r2SCAN gives Cl bound to the C vacancy in NbC (Fm3̄m) (Cl coordination: 6 Nb + 12 C, vacancy E_f included, Cl ref.: HCl with H₂ evolved, C ref.: pure element) (remark: not checked against measurements; the defect's cell may have distorted, which slightly raises its energy) a solution energy E_sol excluding zero-point energy of 2.86 eV and a ZPE-corrected solution energy of 2.87 eV.
PBEsol on r²SCAN geometries gives a Cr substitutional on Ti in Ti₂CN (I4₁/amd) (ordered phase of the alloy) (remark: not checked against measurements) a solution energy of Cr relative to bulk Cr and bulk Ti of 2.62 eV.